Crystal, Space group, Case, Functional, Remark, Result
monoclinic HfO2, P2_1/c, "Ba–Ti complex (BaHf–TiHf), charge -2, atom: Ti with 6 O at 1.76 to 2.16 Å, part of the defect", HSE06 ΔSCF on r²SCAN geometries, "such values missed their lab check, which had only other elements", Ti 2p core-level binding energy shift relative to substitutional Ti on the Hf site in charge state 0 -0.84 eV
β-Si3N4(0001) terminated with 6.0 NH2 and 6.0 NH groups per nm², -, "reaction N-SiH2(NH2)* + NH3 → N-SiH(NH2)2* + H2 (co-reactant's ligand exchange; following N-H* + SiH2(NEt2)2 → N-SiH2(NEt2)* + HNEt2 and then N-SiH2(NEt2)* + NH3 → N-SiH2(NH2)* + HNEt2; the grafted Si is bonded to one NH of the surface), 1.50 nm² cell", r²SCAN+rVV10, -, calculated E_LUMO − E_HOMO of the thin slab before the step (surface states counted) 3.76 eV; calculated post-reaction bandgap of the thin slab with surface states included and any volatile product desorbed 3.80 eV
ALD surface step H2O* + F* → HF* + OH* on Ru(0001) with 11.8 nm⁻² of preadsorbed F, -, 1.02 nm² cell, harmonic transition-state theory on rev-vdW-DF2, this method missed its lab check on clean surfaces' barriers, "log10 k_fwd (s⁻¹ per site, unit coverages) at 200 °C 2.6; log10 k_fwd (s⁻¹ per site, unit coverages) at 300 °C 4.4; log10 k_fwd (s⁻¹ per site, unit coverages) at 400 °C 5.7"
Cl/Al(111) at a coverage of 3.6 atoms/nm², -, "recoil ejection of AlCl from the surface, kick along the outward normal to the group fragment of 1 Al and 1 Cl as a whole with ligands that it shared with its neighbours, which has 8 Al-Al and 1 Cl-Al bonds to the surface and whose Al lies 3.55 Å below the highest atom, 0.83 nm² cell at 0 K, one trajectory after a recoil of 4.001 eV", r²SCAN molecular dynamics, -, greatest force pulling the fragment of 1 Al and 1 Cl back 1.58 eV/Å; rise of the fragment of 1 Al and 1 Cl at the greatest force 1.37 Å; angle of its flight from the normal (as the fragment of 1 Al and 1 Cl comes clear) 27 degrees; kinetic energy of its lateral motion (as the fragment of 1 Al and 1 Cl comes clear) 0.11 eV; kinetic energy of its rotation and vibration (as the fragment of 1 Al and 1 Cl comes clear) 0.34 eV; kinetic energy of the slab (as the fragment of 1 Al and 1 Cl comes clear) 0.32 eV